Relaxed structures from a DFT study of these cases:
- tris(acetylacetonato)rhodium adsorbed on amorphous Si3N4 with 4.3 NH2 and 4.3 NH per nm²
- the reaction N-H* + Rh(acac)3 → N-Rh(acac)2* + Hacac (Rh(acac)3 = tris(acetylacetonato)rhodium) on amorphous Si3N4 with 4.3 NH2 and 4.3 NH per nm²

They can include metastable forms and reference structures, such as a clean host or a free molecule. Learned potentials proposed many of the starting structures, and made any amorphous part.

A slab (C15H77N92O6RhSi62), relaxed in r2SCAN+rVV10 with the first 78 atoms held:
253
Lattice="14.8504 0 0 -0.2059 15.6823 0 0 0 32.5" pbc="T T F"
H 13.02 4.703 6
H 5.492 12.544 6
H 11.577 2.737 6.169
H 2.224 5.796 6.18
H 4.048 10.578 6.169
H 9.546 13.637 6.18
H 4.895 0.087 6.398
H 6.408 2.757 6.418
H 12.217 7.928 6.398
H 13.73 10.598 6.418
H 0.223 4.558 6.589
H 7.545 12.399 6.589
H 4.157 3.87 6.727
H 11.479 11.711 6.727
H 0.017 7.137 6.786
H 7.34 14.978 6.786
Si 12.192 3.86 6.898
Si 4.664 11.701 6.898
H 9.923 7.277 7.009
H 2.395 15.118 7.009
H 13.265 0.943 7.178
H 5.736 8.784 7.178
N 12.342 7.451 7.282
N 4.814 15.292 7.282
H 1.965 1.413 7.474
N 8.97 2.868 7.483
N 0.587 4.529 7.536
Si 2.178 5.07 7.478
H 9.287 9.254 7.474
N 1.441 10.709 7.483
N 7.909 12.37 7.536
Si 9.501 12.911 7.478
N 3.631 4.099 7.553
H 8.647 6.42 7.608
H 5.314 6.986 7.606
N 10.953 11.94 7.553
H 1.118 14.262 7.608
H 12.636 14.827 7.606
Si 7.124 2.7 7.714
N 10.98 4.927 7.706
Si 14.446 10.541 7.714
N 3.452 12.768 7.706
N 5.484 6.014 7.828
N 12.807 13.855 7.828
Si 10.975 6.671 7.867
Si 13.918 7.426 7.882
Si 3.447 14.512 7.867
Si 6.389 15.267 7.882
N 8.33 5.551 8.019
N 0.802 13.392 8.019
N 13.073 3.293 8.276
N 5.545 11.134 8.276
N 2.119 1.667 8.433
Si 9.514 4.366 8.401
N 9.441 9.508 8.433
Si 1.986 12.207 8.401
N 6.909 1.189 8.522
Si 13.011 1.568 8.501
N 14.232 9.03 8.522
Si 5.483 9.41 8.501
Si 4.238 5.205 8.708
Si 11.56 13.046 8.708
Si 14.318 4.451 8.774
Si 6.811 5.541 8.783
N 2.79 6.118 8.84
Si 6.79 12.292 8.774
Si 14.133 13.382 8.783
N 10.112 13.959 8.84
Si 9.845 1.893 8.914
N 6.641 3.792 8.904
Si 2.317 9.734 8.914
N 13.964 11.633 8.904
N 11.346 1.037 8.985
N 3.818 8.878 8.985
N 14.023 6.166 9.137
N 6.495 14.007 9.137
N 10.729 7.092 9.543
N 3.201 14.934 9.543
Si 3.138 1.026 9.628
N 14.388 1.166 9.559
Si 0.962 2.193 9.615
Si 10.462 8.868 9.626
N 6.86 9.009 9.562
Si 8.284 10.035 9.616
N 9.858 3.391 9.787
Si 2.904 7.546 9.838
N 2.335 11.232 9.789
Si 10.224 15.387 9.836
N 9.028 0.709 9.892
N 1.5 8.549 9.891
N 4.622 1.684 10
Si 5.542 3.095 10.038
N 0.446 3.789 9.997
N 11.948 9.522 9.995
Si 12.866 10.936 10.039
N 7.77 11.632 9.997
Si 7.382 1.085 10.217
Si 14.705 8.925 10.216
N 4.677 4.533 10.339
N 6.42 6.388 10.317
N 12 12.374 10.344
N 13.743 14.225 10.317
N 2.147 1.865 10.807
Si 13.796 6.343 10.823
N 9.475 9.711 10.803
Si 6.269 14.185 10.823
Si 14.514 0.031 10.897
Si 6.992 7.874 10.901
N 6.788 2.484 11.095
Si 11.019 6.26 11.103
N 14.116 10.325 11.092
Si 3.493 14.101 11.101
N 6.357 0.112 11.254
N 12.506 5.326 11.272
N 13.679 7.954 11.256
N 4.979 13.167 11.271
Si 10.181 3.416 11.449
Si 5.716 5.37 11.506
N 3.519 7.371 11.459
Si 2.66 11.257 11.452
Si 13.042 13.21 11.511
N 10.843 15.21 11.455
Si 4.926 1.014 11.615
Si 0.699 4.34 11.62
N 0.39 5.975 11.592
N 8.438 7.307 11.61
Si 12.246 8.853 11.612
Si 8.024 12.182 11.621
N 7.715 13.818 11.589
N 0.897 15.15 11.618
N 11.708 2.658 11.82
N 9.953 5.093 11.76
N 4.185 10.504 11.84
N 2.424 12.936 11.759
N 11.076 7.672 12.149
N 3.546 15.514 12.142
N 2.303 4.329 12.238
N 9.628 12.174 12.244
N 13.689 0.746 12.264
Si 11.939 0.948 12.269
Si 2.689 2.664 12.26
N 6.17 8.586 12.272
Si 4.418 8.788 12.282
Si 10.012 10.505 12.256
Si 12.731 3.977 12.394
N 7.16 4.756 12.378
Si 8.519 5.783 12.427
Si 5.21 11.827 12.405
N 14.484 12.594 12.38
Si 0.99 13.624 12.427
N 9.082 2.655 12.518
Si 7.444 3.071 12.542
Si 3.095 5.925 12.534
H 0.53 6.46 12.473
N 1.559 10.495 12.52
Si -0.079 10.91 12.537
Si 10.423 13.769 12.538
H 7.854 14.307 12.466
N 4.34 2.339 12.585
N 14.395 3.464 12.583
N 11.665 10.184 12.573
N 6.872 11.31 12.585
Si 2.142 0.118 12.841
Si 9.461 7.961 12.849
N 4.742 5.65 12.891
N 12.074 13.504 12.899
Si 14.694 1.881 13.225
H 9.496 2.066 13.232
Si 7.164 9.728 13.242
H 1.972 9.908 13.236
N 1.62 1.704 13.316
N 8.941 9.547 13.308
H 12.125 10.453 13.434
H 4.788 2.589 13.46
H 5.045 5.104 13.684
H 12.411 13.025 13.722
N 2.126 6.482 13.83
N 9.455 14.345 13.823
N 11.335 0.932 13.903
N 8.983 6.645 13.877
N 3.827 8.746 13.919
N 1.468 14.482 13.88
N 6.749 2.505 14.038
N 12.29 4.544 13.958
N 14.071 10.33 14.027
N 4.785 12.426 13.962
H 11.359 4.913 14.088
H 3.871 12.842 14.066
H 6.825 1.51 14.215
H 2.205 7.415 14.202
H 14.163 9.333 14.189
H 9.501 15.297 14.151
H 11.59 0.097 14.42
H 11.733 1.717 14.41
H 1.637 5.826 14.416
H 4.098 7.889 14.393
H 4.283 9.493 14.439
H 8.924 13.717 14.402
H 2.032 14.105 14.627
H 12.576 3.976 14.744
H 9.447 6.315 14.711
H 12.329 7.231 14.746
N 14.054 1.808 14.834
H 7.118 2.994 14.845
N 6.527 9.688 14.846
H 14.427 10.812 14.844
H 5.014 11.837 14.751
H 6.525 6.18 14.87
H 9.152 11.587 15.088
H 13.905 0.86 15.158
H 6.553 8.761 15.265
H 14.662 2.265 15.504
H 7.068 10.265 15.485
H 10.823 11.949 15.526
H 11.855 9.9 15.566
C 6.11 5.928 15.849
C 12.459 7.378 15.823
H 5.791 4.886 15.868
C 9.869 11.594 15.914
H 5.234 6.562 16.011
H 13.35 7.991 15.975
C 11.079 9.424 16.15
H 12.603 6.403 16.281
C 11.257 8.061 16.408
C 9.962 10.2 16.46
H 9.505 12.276 16.684
O 7.613 7.407 16.819
C 7.135 6.231 16.899
O 10.475 7.307 17.074
O 8.952 9.845 17.155
H 6.969 4.299 17.745
C 7.47 5.252 17.841
Rh 8.959 8.092 18.124
C 8.346 5.392 18.924
O 9.005 6.433 19.235
O 7.395 8.763 19.168
O 10.357 8.84 19.335
H 7.96 3.367 19.581
H 9.619 3.954 19.836
C 8.563 4.23 19.852
H 5.674 10.489 20.089
C 7.548 9.488 20.201
C 10.052 9.552 20.343
H 11.901 10.601 20.441
C 6.257 9.936 20.828
C 8.762 9.884 20.775
H 8.327 4.534 20.873
H 5.67 9.059 21.107
C 11.239 10.054 21.115
H 11.803 9.202 21.497
H 8.697 10.505 21.657
H 6.417 10.559 21.704
H 10.951 10.696 21.944

A slab (C15H77N92O6RhSi62), relaxed in r2SCAN+rVV10 with the first 78 atoms held:
253
Lattice="14.8504 0 0 -0.2059 15.6823 0 0 0 32.5" pbc="T T F"
H 13.02 4.703 6
H 5.492 12.544 6
H 11.577 2.737 6.169
H 2.224 5.796 6.18
H 4.048 10.578 6.169
H 9.546 13.637 6.18
H 4.895 0.087 6.398
H 6.408 2.757 6.418
H 12.217 7.928 6.398
H 13.73 10.598 6.418
H 0.223 4.558 6.589
H 7.545 12.399 6.589
H 4.157 3.87 6.727
H 11.479 11.711 6.727
H 0.017 7.137 6.786
H 7.34 14.978 6.786
Si 12.192 3.86 6.898
Si 4.664 11.701 6.898
H 9.923 7.277 7.009
H 2.395 15.118 7.009
H 13.265 0.943 7.178
H 5.736 8.784 7.178
N 12.342 7.451 7.282
N 4.814 15.292 7.282
H 1.965 1.413 7.474
N 8.97 2.868 7.483
N 0.587 4.529 7.536
Si 2.178 5.07 7.478
H 9.287 9.254 7.474
N 1.441 10.709 7.483
N 7.909 12.37 7.536
Si 9.501 12.911 7.478
N 3.631 4.099 7.553
H 8.647 6.42 7.608
H 5.314 6.986 7.606
N 10.953 11.94 7.553
H 1.118 14.262 7.608
H 12.636 14.827 7.606
Si 7.124 2.7 7.714
N 10.98 4.927 7.706
Si 14.446 10.541 7.714
N 3.452 12.768 7.706
N 5.484 6.014 7.828
N 12.807 13.855 7.828
Si 10.975 6.671 7.867
Si 13.918 7.426 7.882
Si 3.447 14.512 7.867
Si 6.389 15.267 7.882
N 8.33 5.551 8.019
N 0.802 13.392 8.019
N 13.073 3.293 8.276
N 5.545 11.134 8.276
N 2.119 1.667 8.433
Si 9.514 4.366 8.401
N 9.441 9.508 8.433
Si 1.986 12.207 8.401
N 6.909 1.189 8.522
Si 13.011 1.568 8.501
N 14.232 9.03 8.522
Si 5.483 9.41 8.501
Si 4.238 5.205 8.708
Si 11.56 13.046 8.708
Si 14.318 4.451 8.774
Si 6.811 5.541 8.783
N 2.79 6.118 8.84
Si 6.79 12.292 8.774
Si 14.133 13.382 8.783
N 10.112 13.959 8.84
Si 9.845 1.893 8.914
N 6.641 3.792 8.904
Si 2.317 9.734 8.914
N 13.964 11.633 8.904
N 11.346 1.037 8.985
N 3.818 8.878 8.985
N 14.023 6.166 9.137
N 6.495 14.007 9.137
N 10.729 7.092 9.543
N 3.201 14.934 9.543
Si 3.128 1.019 9.639
N 14.382 1.168 9.561
Si 0.957 2.19 9.61
Si 10.462 8.867 9.629
N 6.86 9.014 9.562
Si 8.287 10.038 9.617
N 9.853 3.391 9.79
Si 2.901 7.544 9.839
N 2.324 11.233 9.786
Si 10.219 15.386 9.84
N 9.022 0.717 9.899
N 1.5 8.55 9.892
N 4.607 1.694 9.991
Si 5.525 3.094 10.01
N 0.447 3.791 9.993
N 11.948 9.522 9.999
Si 12.864 10.937 10.038
N 7.767 11.634 10.002
Si 7.366 1.074 10.219
Si 14.705 8.928 10.219
N 4.679 4.538 10.342
N 6.424 6.393 10.302
N 11.998 12.374 10.339
N 13.738 14.229 10.313
N 2.125 1.854 10.81
Si 13.81 6.342 10.823
N 9.474 9.709 10.807
Si 6.267 14.174 10.822
Si 14.519 0.029 10.898
Si 6.989 7.875 10.893
N 6.694 2.451 11.14
Si 11.038 6.263 11.099
N 14.101 10.321 11.105
Si 3.5 14.13 11.116
N 6.346 0.096 11.233
N 12.521 5.324 11.27
N 13.687 7.949 11.257
N 4.977 13.173 11.293
Si 2.656 11.269 11.444
Si 10.188 3.421 11.453
Si 5.759 5.353 11.487
N 3.515 7.358 11.46
Si 13.042 13.21 11.505
N 10.832 15.209 11.459
Si 4.969 1.071 11.629
Si 0.708 4.33 11.616
N 0.408 5.971 11.598
N 8.431 7.31 11.608
Si 12.258 8.86 11.618
Si 8.02 12.178 11.629
N 7.715 13.816 11.6
N 0.903 15.146 11.615
N 11.713 2.659 11.824
N 9.976 5.099 11.758
N 4.182 10.5 11.8
N 2.436 12.947 11.761
N 11.081 7.675 12.14
N 3.55 15.566 12.137
N 2.314 4.305 12.226
N 9.625 12.165 12.242
N 13.684 0.737 12.267
Si 11.935 0.943 12.271
Si 2.661 2.627 12.276
N 7.202 4.737 12.313
N 6.155 8.575 12.267
Si 4.402 8.793 12.257
Si 10.014 10.502 12.264
Si 12.741 3.978 12.395
Si 8.537 5.78 12.409
Si 5.194 11.814 12.408
N 14.486 12.6 12.368
Si 0.996 13.623 12.433
N 9.09 2.677 12.531
Si 3.119 5.889 12.525
H 0.506 6.45 12.484
N 1.557 10.503 12.509
Si -0.081 10.918 12.547
Si 10.418 13.759 12.543
H 7.811 14.31 12.479
Si 7.445 3.047 12.558
N 14.403 3.457 12.577
N 11.662 10.176 12.593
N 6.863 11.303 12.592
N 4.308 2.313 12.694
H 4.758 3.216 12.818
Si 9.467 7.957 12.837
Si 2.139 0.106 12.856
N 4.761 5.514 12.86
N 12.068 13.492 12.888
H 9.47 1.955 13.135
Si 14.683 1.872 13.227
Si 7.162 9.716 13.229
H 1.982 9.943 13.241
N 1.599 1.687 13.328
N 8.939 9.54 13.314
H 12.127 10.464 13.447
H 12.379 12.971 13.696
H 5.18 5.508 13.776
N 11.304 0.924 13.891
N 2.241 6.433 13.887
N 8.994 6.636 13.87
N 3.78 8.795 13.878
N 9.498 14.281 13.888
N 1.468 14.474 13.881
N 6.869 2.338 14.005
N 12.321 4.565 13.958
N 4.737 12.327 13.981
H 11.397 4.955 14.077
H 2.11 7.408 14.102
N 14.078 10.382 14.052
H 9.388 15.248 14.148
H 5.892 2.233 14.228
H 3.79 12.632 14.157
H 14.117 9.388 14.25
H 8.843 13.653 14.323
H 11.496 0.072 14.407
H 11.7 1.694 14.421
H 1.616 5.806 14.366
H 3.959 7.962 14.425
H 4.175 9.579 14.391
H 4.925 14.757 14.483
H 9.555 6.257 14.619
H 12.577 3.977 14.74
H 1.985 14.13 14.681
N 14.034 1.811 14.834
H 7.435 2.452 14.832
N 6.523 9.629 14.836
H 5.081 11.786 14.763
H 14.457 10.879 14.852
H 13.826 14.127 14.889
H 4.421 0.506 15.22
H 13.875 0.862 15.151
H 6.39 8.678 15.159
C 4.918 15.367 15.389
H 14.665 2.24 15.503
H 7.113 10.1 15.512
H 6.12 0.088 15.556
H 13.187 12.827 15.901
C 13.494 13.874 15.901
H 2.434 9.013 16.057
H 12.642 14.5 16.169
O 3.26 14.077 16.415
C 4.444 14.539 16.541
O 0.669 13.133 16.789
C 14.657 14.069 16.825
H 3.978 9.154 16.872
C 2.902 9.08 17.042
O 2.803 11.406 17.175
H 14.091 0.235 17.501
H 2.678 8.18 17.61
C 5.293 14.329 17.634
H 6.281 14.762 17.559
C -0.125 15.241 17.587
C 2.422 10.325 17.729
Rh 2.31 13.19 17.937
C 0.916 15.652 18.427
O 1.978 15.006 18.692
H 1.876 1.923 18.799
C 5.013 13.623 18.808
H 0.102 1.822 18.882
C 1.615 10.199 18.866
C 1.032 1.305 19.11
O 3.904 13.088 19.131
H 1.388 9.191 19.182
O 1.229 12.478 19.455
C 1.075 11.231 19.642
H 7.015 13.955 19.557
C 6.092 13.456 19.842
H 6.286 12.392 19.988
H 1.117 1.165 20.188
C 0.235 10.89 20.84
H 14.153 11.455 20.802
H 5.74 13.852 20.796
H 0.018 9.826 20.902
H 0.763 11.201 21.743

A slab (C15H77N92O6RhSi62), relaxed in r2SCAN+rVV10 with the first 78 atoms held:
253
Lattice="14.8504 0 0 -0.2059 15.6823 0 0 0 32.5" pbc="T T F"
H 13.02 4.703 6
H 5.492 12.544 6
H 11.577 2.737 6.169
H 2.224 5.796 6.18
H 4.048 10.578 6.169
H 9.546 13.637 6.18
H 4.895 0.087 6.398
H 6.408 2.757 6.418
H 12.217 7.928 6.398
H 13.73 10.598 6.418
H 0.223 4.558 6.589
H 7.545 12.399 6.589
H 4.157 3.87 6.727
H 11.479 11.711 6.727
H 0.017 7.137 6.786
H 7.34 14.978 6.786
Si 12.192 3.86 6.898
Si 4.664 11.701 6.898
H 9.923 7.277 7.009
H 2.395 15.118 7.009
H 13.265 0.943 7.178
H 5.736 8.784 7.178
N 12.342 7.451 7.282
N 4.814 15.292 7.282
H 1.965 1.413 7.474
N 8.97 2.868 7.483
N 0.587 4.529 7.536
Si 2.178 5.07 7.478
H 9.287 9.254 7.474
N 1.441 10.709 7.483
N 7.909 12.37 7.536
Si 9.501 12.911 7.478
N 3.631 4.099 7.553
H 8.647 6.42 7.608
H 5.314 6.986 7.606
N 10.953 11.94 7.553
H 1.118 14.262 7.608
H 12.636 14.827 7.606
Si 7.124 2.7 7.714
N 10.98 4.927 7.706
Si 14.446 10.541 7.714
N 3.452 12.768 7.706
N 5.484 6.014 7.828
N 12.807 13.855 7.828
Si 10.975 6.671 7.867
Si 13.918 7.426 7.882
Si 3.447 14.512 7.867
Si 6.389 15.267 7.882
N 8.33 5.551 8.019
N 0.802 13.392 8.019
N 13.073 3.293 8.276
N 5.545 11.134 8.276
N 2.119 1.667 8.433
Si 9.514 4.366 8.401
N 9.441 9.508 8.433
Si 1.986 12.207 8.401
N 6.909 1.189 8.522
Si 13.011 1.568 8.501
N 14.232 9.03 8.522
Si 5.483 9.41 8.501
Si 4.238 5.205 8.708
Si 11.56 13.046 8.708
Si 14.318 4.451 8.774
Si 6.811 5.541 8.783
N 2.79 6.118 8.84
Si 6.79 12.292 8.774
Si 14.133 13.382 8.783
N 10.112 13.959 8.84
Si 9.845 1.893 8.914
N 6.641 3.792 8.904
Si 2.317 9.734 8.914
N 13.964 11.633 8.904
N 11.346 1.037 8.985
N 3.818 8.878 8.985
N 14.023 6.166 9.137
N 6.495 14.007 9.137
N 10.729 7.092 9.543
N 3.201 14.934 9.543
Si 3.139 1.025 9.627
N 14.387 1.167 9.561
Si 0.962 2.192 9.616
Si 10.464 8.869 9.629
N 6.86 9.009 9.561
Si 8.286 10.035 9.618
N 9.848 3.394 9.783
Si 2.9 7.547 9.837
N 2.335 11.231 9.786
Si 10.226 15.389 9.841
N 9.027 0.712 9.891
N 1.498 8.549 9.888
N 4.622 1.686 9.999
Si 5.543 3.097 10.037
N 0.442 3.787 10.002
N 11.95 9.52 9.997
Si 12.863 10.936 10.04
N 7.77 11.632 9.997
Si 7.383 1.084 10.213
Si 14.704 8.928 10.219
N 4.679 4.535 10.344
N 6.424 6.385 10.316
N 13.742 14.221 10.315
N 11.998 12.373 10.35
N 2.152 1.871 10.806
Si 13.805 6.344 10.824
N 9.472 9.706 10.809
Si 6.282 14.185 10.826
Si 14.515 0.023 10.893
Si 6.988 7.874 10.897
N 6.787 2.482 11.093
Si 11.027 6.263 11.105
N 14.104 10.322 11.104
Si 3.507 14.097 11.098
N 6.361 0.113 11.252
N 12.519 5.328 11.293
N 13.684 7.951 11.256
N 4.992 13.166 11.269
Si 10.178 3.419 11.436
Si 2.662 11.251 11.447
Si 5.724 5.37 11.508
N 3.515 7.371 11.458
Si 13.057 13.19 11.519
N 10.833 15.234 11.461
Si 4.932 1.014 11.61
Si 0.708 4.344 11.621
N 0.402 5.977 11.59
N 8.427 7.307 11.621
Si 12.259 8.861 11.623
Si 8.033 12.187 11.619
N 7.726 13.822 11.596
N 0.909 15.152 11.602
N 11.707 2.655 11.767
N 9.959 5.094 11.762
N 4.188 10.503 11.836
N 2.443 12.931 11.759
N 11.08 7.673 12.143
N 3.557 15.513 12.139
N 2.312 4.328 12.239
N 9.637 12.175 12.231
N 13.697 0.75 12.27
Si 11.938 0.958 12.269
Si 2.698 2.665 12.256
N 6.164 8.588 12.266
Si 4.414 8.789 12.275
Si 10.017 10.509 12.264
Si 12.725 3.942 12.374
N 7.166 4.749 12.382
Si 8.522 5.783 12.43
Si 5.215 11.827 12.4
N 14.515 12.597 12.351
Si 1.006 13.625 12.41
N 9.092 2.68 12.532
Si 7.444 3.065 12.538
Si 3.105 5.927 12.537
H 0.555 6.469 12.465
N 1.56 10.464 12.494
Si -0.068 10.919 12.544
Si 10.446 13.762 12.536
H 7.88 14.299 12.481
N 4.347 2.34 12.583
N 14.398 3.473 12.596
N 11.653 10.161 12.598
N 6.876 11.31 12.582
Si 2.153 0.11 12.831
Si 9.469 7.962 12.84
N 4.759 5.67 12.894
N 12.077 13.398 12.89
H 9.457 1.961 13.145
Si 14.731 1.885 13.21
Si 7.169 9.727 13.222
H 1.983 9.928 13.244
N 1.626 1.693 13.307
N 8.94 9.545 13.315
H 12.159 10.549 13.383
H 4.771 2.56 13.478
H 5.094 5.171 13.705
N 2.123 6.466 13.834
H 12.491 13.721 13.765
N 9.479 14.356 13.818
N 11.343 1.008 13.897
N 9.005 6.64 13.883
N 3.816 8.753 13.913
N 1.476 14.48 13.862
N 6.764 2.441 14.023
N 12.197 4.225 14
N 14.097 10.407 14.044
N 4.775 12.416 13.96
H 6.797 1.429 14.106
H 11.292 4.662 14.115
H 3.839 12.785 14.063
H 2.199 7.396 14.214
H 9.696 15.27 14.194
H 11.407 1.948 14.278
H 1.666 5.79 14.429
H 4.089 7.91 14.409
H 4.233 9.526 14.425
H 14.327 9.497 14.417
H 9.159 13.696 14.51
H 11.745 0.351 14.564
H 9.589 6.259 14.612
H 2.012 14.099 14.625
H 12.863 4.603 14.661
H 5.025 11.83 14.746
H 7.236 2.82 14.837
N 6.521 9.665 14.831
H 14.082 11.1 14.779
N 14.145 1.784 14.883
H 13.284 2.332 14.947
H 13.858 0.822 15.125
H 6.412 8.717 15.174
H 3.596 4.943 15.305
H 4.883 3.696 15.439
H 7.114 10.157 15.49
O 12.742 14.778 15.508
H 11.908 12.422 15.564
C 3.977 4.106 15.888
O 1.718 3.493 15.971
C 2.915 3.057 16.051
H 3.721 14.791 16.14
H 13.415 6.572 16.183
H 4.383 1.557 16.283
C 3.318 1.747 16.318
O 13.948 4.032 16.534
C 2.503 0.654 16.63
C 12.248 12.705 16.56
C 12.619 14.178 16.594
Rh 0.211 2.369 16.662
O 1.24 0.667 16.777
H 13.126 12.104 16.819
H 4.238 4.486 16.881
H 2.191 14.219 16.88
C 2.947 15.003 16.88
H 12.073 5.788 17.001
C 13.104 6.123 17.129
O 13.47 1.265 17.303
H 11.478 12.47 17.296
C 13.976 4.935 17.43
H 13.142 6.876 17.913
C 12.861 14.72 17.89
H 3.427 15.015 17.862
C 13.512 0.321 18.174
O 0.999 2.814 18.459
C 14.716 4.911 18.618
H 12.78 14.031 18.722
C 0.727 3.898 19.061
H 14.61 5.768 19.266
C 14.03 0.637 19.549
H 0.263 0.769 19.501
H 13.608 1.583 19.894
H 2.485 3.886 20.265
H 13.593 15.528 20.26
C 1.414 4.049 20.39
H 1.24 5.024 20.839
H 1.049 3.272 21.067

A slab (H56N92Si62), relaxed in r2SCAN+rVV10 with the first 78 atoms held:
210
Lattice="14.8504 0 0 -0.2059 15.6823 0 0 0 32.5" pbc="T T F"
H 13.02 4.703 6
H 5.492 12.544 6
H 11.577 2.737 6.169
H 2.224 5.796 6.18
H 4.048 10.578 6.169
H 9.546 13.637 6.18
H 4.895 0.087 6.398
H 6.408 2.757 6.418
H 12.217 7.928 6.398
H 13.73 10.598 6.418
H 0.223 4.558 6.589
H 7.545 12.399 6.589
H 4.157 3.87 6.727
H 11.479 11.711 6.727
H 0.017 7.137 6.786
H 7.34 14.978 6.786
Si 12.192 3.86 6.898
Si 4.664 11.701 6.898
H 9.923 7.277 7.009
H 2.395 15.118 7.009
H 13.265 0.943 7.178
H 5.736 8.784 7.178
N 12.342 7.451 7.282
N 4.814 15.292 7.282
H 1.965 1.413 7.474
N 8.97 2.868 7.483
N 0.587 4.529 7.536
Si 2.178 5.07 7.478
H 9.287 9.254 7.474
N 1.441 10.709 7.483
N 7.909 12.37 7.536
Si 9.501 12.911 7.478
N 3.631 4.099 7.553
H 8.647 6.42 7.608
H 5.314 6.986 7.606
N 10.953 11.94 7.553
H 1.118 14.262 7.608
H 12.636 14.827 7.606
Si 7.124 2.7 7.714
N 10.98 4.927 7.706
Si 14.446 10.541 7.714
N 3.452 12.768 7.706
N 5.484 6.014 7.828
N 12.807 13.855 7.828
Si 10.975 6.671 7.867
Si 13.918 7.426 7.882
Si 3.447 14.512 7.867
Si 6.389 15.267 7.882
N 8.33 5.551 8.019
N 0.802 13.392 8.019
N 13.073 3.293 8.276
N 5.545 11.134 8.276
N 2.119 1.667 8.433
Si 9.514 4.366 8.401
N 9.441 9.508 8.433
Si 1.986 12.207 8.401
N 6.909 1.189 8.522
Si 13.011 1.568 8.501
N 14.232 9.03 8.522
Si 5.483 9.41 8.501
Si 4.238 5.205 8.708
Si 11.56 13.046 8.708
Si 14.318 4.451 8.774
Si 6.811 5.541 8.783
N 2.79 6.118 8.84
Si 6.79 12.292 8.774
Si 14.133 13.382 8.783
N 10.112 13.959 8.84
Si 9.845 1.893 8.914
N 6.641 3.792 8.904
Si 2.317 9.734 8.914
N 13.964 11.633 8.904
N 11.346 1.037 8.985
N 3.818 8.878 8.985
N 14.023 6.166 9.137
N 6.495 14.007 9.137
N 10.729 7.092 9.543
N 3.201 14.934 9.543
Si 3.13 1.019 9.637
N 14.381 1.17 9.566
Si 0.957 2.19 9.613
Si 10.451 8.859 9.639
N 6.852 9.01 9.566
Si 8.279 10.03 9.612
N 9.85 3.392 9.79
Si 2.897 7.545 9.844
N 2.325 11.231 9.787
Si 10.218 15.385 9.843
N 9.022 0.717 9.898
N 1.494 8.556 9.896
N 4.609 1.69 9.993
Si 5.524 3.094 10.01
N 0.448 3.791 9.994
N 11.93 9.532 9.99
Si 12.845 10.935 10.008
N 7.769 11.631 9.993
Si 7.367 1.075 10.219
Si 14.69 8.915 10.219
N 4.677 4.536 10.341
N 6.425 6.388 10.305
N 11.999 12.378 10.34
N 13.746 14.231 10.303
N 2.125 1.848 10.812
Si 13.808 6.332 10.822
N 9.446 9.69 10.811
Si 6.28 14.175 10.822
Si 14.514 0.03 10.9
Si 6.985 7.87 10.901
N 6.69 2.449 11.142
Si 11.044 6.291 11.111
N 14.007 10.287 11.143
Si 3.511 14.131 11.108
N 6.354 0.094 11.234
N 13.674 7.933 11.231
N 12.516 5.328 11.278
N 4.989 13.176 11.289
Si 2.66 11.275 11.45
Si 10.19 3.434 11.451
Si 5.758 5.347 11.49
N 3.506 7.36 11.466
Si 13.08 13.189 11.488
N 10.826 15.2 11.465
Si 4.977 1.072 11.633
Si 0.706 4.325 11.62
N 0.405 5.967 11.606
N 8.424 7.304 11.625
Si 12.302 8.916 11.631
Si 8.025 12.164 11.619
N 7.726 13.806 11.603
N 0.894 15.146 11.626
N 2.445 12.954 11.736
N 11.711 2.66 11.818
N 9.982 5.112 11.757
N 4.186 10.504 11.814
N 11.085 7.723 12.139
N 3.56 15.557 12.147
N 2.312 4.297 12.228
N 9.633 12.14 12.227
N 13.671 0.723 12.272
Si 11.922 0.946 12.269
Si 2.659 2.62 12.28
N 7.199 4.73 12.32
N 6.141 8.563 12.273
Si 4.393 8.792 12.271
Si 9.983 10.464 12.277
N 14.519 12.57 12.316
Si 12.738 3.978 12.397
Si 8.537 5.773 12.417
Si 5.202 11.817 12.399
Si 1.009 13.61 12.411
N 9.092 2.684 12.528
Si 3.113 5.885 12.528
H 0.473 6.443 12.497
N 1.56 10.518 12.515
Si 10.435 13.725 12.527
H 7.819 14.293 12.486
Si 7.445 3.04 12.563
N 14.399 3.446 12.574
Si -0.084 10.88 12.561
N 6.868 11.286 12.575
N 4.307 2.31 12.695
N 11.63 10.154 12.692
H 4.752 3.214 12.828
H 12.078 11.055 12.832
Si 2.143 0.096 12.858
N 4.755 5.502 12.859
Si 9.468 7.945 12.853
N 12.078 13.352 12.858
H 9.486 1.977 13.141
Si 14.677 1.864 13.229
Si 7.149 9.702 13.232
H 1.962 9.835 13.15
N 1.595 1.674 13.33
N 8.919 9.52 13.329
H 5.174 5.534 13.774
H 12.496 13.352 13.775
N 11.281 0.946 13.884
N 2.248 6.421 13.903
N 9.004 6.619 13.88
N 3.743 8.811 13.879
N 9.559 14.258 13.895
N 1.486 14.445 13.878
N 6.872 2.308 13.998
N 12.318 4.559 13.958
N 14.196 10.154 13.999
N 4.675 12.342 13.954
H 4.353 13.294 14.044
H 11.413 4.989 14.078
H 2.04 7.391 14.076
H 9.372 15.227 14.098
H 5.898 2.209 14.235
H 13.224 10.033 14.235
H 11.414 0.1 14.424
H 11.687 1.712 14.412
H 1.614 5.784 14.358
H 4.081 9.617 14.396
H 8.942 13.613 14.362
H 3.866 7.985 14.451
H 9.562 6.238 14.629
H 2.08 14.022 14.578
H 12.567 3.982 14.75
N 14.018 1.811 14.83
H 7.456 2.37 14.818
N 6.502 9.641 14.833
H -0.067 10.204 14.816
H 5.213 12.049 14.755
H 6.234 8.714 15.135
H 13.856 0.87 15.168
H 14.613 2.278 15.504
H 7.134 10.023 15.526
